Simulation summary

Task: estimate the r²SCAN+rVV10 result for IrSnCuS₄ [P4₁22].
Answer: formation enthalpy -0.6 eV/atom

Task: estimate the r²SCAN result for Pd₃SrAs₂ [C2/m].
Answer: magnetization M 0.0 μB/atom

Task: estimate the r²SCAN result for Zn₃Sr₄Si₅ [P6₃/mmc].
Answer: formation enthalpy -0.5 eV/atom

Task: estimate the HSE06+D3 result for Bi₂Sb₂S₃ [R3̄m].
Answer: magnetization M 0.0 μB/atom

Q: What does Boltzmann equation in the hybrid HSE06, with Ge's mass set to 118.7 give for Cd2GeO4 [Imma] (temperature: 300, grain: 20, mass of: Ge, mass: 118.7)?
A: The HSE06 Boltzmann-transport mean phonon thermal conductivity at 300 K with mass substitution on one element is 5.68 W m⁻¹ K⁻¹, the largest principal value of the HSE06 BTE lattice thermal conductivity tensor at 300 K after mass substitution on one element is 6.36 W m⁻¹ K⁻¹, the lattice thermal conductivity along the least conductive direction at 300 K (BTE, HSE06, atomic mass of one element changed) is 5.33 W m⁻¹ K⁻¹, the lattice thermal conductivity anisotropy ratio κ_max/κ_min at 300 K (BTE, HSE06, one element's mass changed) is 1.19, the average κ_L without isotope scattering at 300 K (HSE06 BTE, one element's mass modified) is 5.74 W m⁻¹ K⁻¹ and the HSE06-BTE average phonon linewidth normalized by frequency at 300 K with mass substitution on one element is 3.70 %.

Q: What does r²SCAN give for UGdTe₄ [Imm2]?
A: The largest atom-resolved magnetic moment is 7.05 Bohr magnetons, the spontaneous magnetization is 0.00 T, the magnitude of the spin polarization at the Fermi level is 0.00 % and the FM stabilisation energy against the most favourable competing order is -11 meV per magnetic atom.

Q: What does r²SCAN+rVV10 give for Zn₄B₆O₁₃ [I4̄3m]?
A: The modulus of rigidity (G) is 94 GPa and the Young's modulus (Y) is 244 GPa.

Q: What does r²SCAN give for Zr3TiN4 [R-3m]?
A: The formation enthalpy is -1.9 eV/atom.

Q: What does HSE06 give for Al₂CuAsSe₂ [I4̄m2]?
A: The computed E_g (direct) is 1.85 eV.

Task: estimate the HSE06 with spin-orbit coupling where it matters, at 300 K result for Al2GeSe [I-42d] (carriers: holes).
Answer: valence-band DOS effective mass m_d* from HSE06 2.15 m0

Task: estimate the r²SCAN result for Co₂ThB₂ [I4/mmm].
Answer: atomic volume 13 Å³ per atom

Q: What does r²SCAN give for Ti10Ga3Sb3 [P-62m]?
A: The atomic volume is 18 Å³ per atom.

Task: estimate the PBE0 result for WMgYLiO₆ [P2₁].
Answer: formation enthalpy -2.8 eV/atom

Q: What does Boltzmann equation in r²SCAN+rVV10 give for Al₂GeTe [I4̄2d]?
A: The ratio of κ_L in the most conductive direction to that in the least conductive at 300 K (Boltzmann transport, r²SCAN) is 1.11, the lattice contribution to the thermal conductivity along the least conducting axis at 300 K, calculated by solving the BTE with the r²SCAN functional is 21.68 W m⁻¹ K⁻¹, the mean phonon Γ/ω (r2SCAN+vdW, 300 K) is 0.7 % and the average lattice thermal conductivity at 300 K from the Boltzmann transport equation with r2SCAN is 23.31 W m⁻¹ K⁻¹.

Task: estimate the r²SCAN result for ZrBa₄N₄ [P1̄].
Answer: magnetization M 0.0 μB/atom

Q: What does r²SCAN give for cation-ordered rock-salt NbLi₃O₄?
A: The computed E_g (direct) is 4.48 eV.